Computed values

When BaIn<sub>2</sub>Te (space group Cmcm) is calculated with r2SCAN+rVV10, for the best-conducting or the mean polarisation, the first plasmon energy E<sub>p</sub> (best-conducting or mean polarisation) is 10.90 eV.

We ran DFT-LDA on YNiB4 (space group Cmmm) and found that its ρ is 5.75 g/cm3 and its electronic density of states at the Fermi level N(E<sub>F</sub>) is 0.33 per eV per atom.

We ran r²SCAN on CaCu<sub>2</sub>Ge<sub>2</sub> (space group I4/mmm) and found that its visible light transmittance of a film 10 nm thick is 42 %, its reflectivity difference ΔR between polarisations at λ = 555 nm is 22 points and its intermediate principal plasma energy normalized to the largest is 0.79.

When Ti<sub>4</sub>Ag<sub>3</sub>O (space group P-3m1) is calculated with r²SCAN, the ρ is 7.17 g/cm3, the decomposition energy (negative if stable) is 79 meV atom⁻¹, the cohesive energy (E<sub>coh</sub>) is 4.47 eV per atom and the electronic density of states at the Fermi level N(E<sub>F</sub>) is 0.43 per eV per atom.

We ran r2SCAN+rVV10 on SeIBr<sub>2</sub> (space group Imm2) and found that its smallest eigenvalue of the plasma frequency tensor is 0.22 eV, its flat-surface absorptance averaged over the solar spectrum is 48 %, its −ε<sub>1</sub>/ε<sub>2</sub> at 633 nm is 0.00, its reflectance (633 nm) is 55 %, its visible light transmittance of a film 10 nm thick is 32 % and its reflectivity difference ΔR between polarisations at λ = 633 nm is 69 points.

We ran r²SCAN on rhombohedral KNbO3 (space group R3m) and found that its average effective mass of the heavier carrier is 2.02 mₑ and its electron–hole mass asymmetry (larger mean mass divided by smaller) is 1.97.

We ran a learned potential, in random cells that it relaxed and DFT didn't on Hf<sub>3</sub>Zr<sub>3</sub>ReBi<sub>2</sub> (space group P-62m) (pair: Hf Zr) and found that its MLIP ordering energy (MLIP-relaxed cells, no DFT relaxation) is 30 meV atom⁻¹.

When SnGe<sub>2</sub>O<sub>6</sub> (space group P-31m) is calculated with r²SCAN, the conduction-band effective mass is 0.24 mₑ.

When hexagonal ScRuSi is calculated with r²SCAN, the ΔE<sub>f</sub> is -0.97 eV per atom.

We ran r²SCAN on C14 Laves phase ScTc<sub>2</sub> (space group P6<sub>3</sub>/mmc) and found that its net magnetic moment μ is 0.00 Bohr magnetons per atom.

We ran GGA-PBE on Ca3Al4Si2 (space group P-3m1) and found that its ΔE<sub>f</sub> is -0.31 eV per atom.

When TlPbTe<sub>2</sub>Cl<sub>2</sub> (space group Cmcm) is calculated with r2SCAN+rVV10, the smallest eigenvalue of the plasma frequency tensor is 0.03 eV, the flat-surface absorptance averaged over the solar spectrum is 46 %, the −ε<sub>1</sub>/ε<sub>2</sub> at 1550 nm is 3.42, the reflectance (1550 nm) is 70 % and the reflectivity difference ΔR between polarisations at λ = 1550 nm is 73 points.

We ran r2SCAN+rVV10 on LiGeSbTe3 (space group Cm) and found that its ρ is 5.81 g/cm3, its decomposition energy (negative if stable) is 30 meV atom⁻¹ and its cohesive energy (E<sub>coh</sub>) is 3.01 eV per atom.

We ran r²SCAN on Ce<sub>2</sub>N<sub>2</sub>Te (space group I4/mmm) (temperature: 300) and found that its lattice contribution to the thermal conductivity at room temperature, maximized over direction (Boltzmann equation, r2SCAN functional) is 10.92 W m⁻¹ K⁻¹, its κ<sub>lat</sub> along the lowest-conductivity axis (T = 300 K, r²SCAN) is 3.04 W m⁻¹ K⁻¹, its κ<sub>L</sub>,max/κ<sub>L</sub>,min (r2SCAN, 300 K) is 3.6, its r2SCAN-BTE orientationally averaged lattice thermal conductivity at room temperature in the isotopically pure limit is 8.43 W m⁻¹ K⁻¹, its mean phonon Γ/ω (r2SCAN, 300 K) is 1.5 % and its fractional contribution of intermode tunnelling to κ<sub>ph</sub> at room temperature from the phonon Boltzmann equation in r2SCAN is 1 %.

When CsCl-type ThBi is calculated with r2SCAN, for the best-conducting or the mean polarisation (remark: above a zero of ε1 at 0.59 eV that is too damped to count), the first plasmon energy E<sub>p</sub> (best-conducting or mean polarisation) is 8.47 eV.

We ran r²SCAN on Cu3VSe4 (space group P-43m) and found that its conduction-band effective mass is 2.03 mₑ.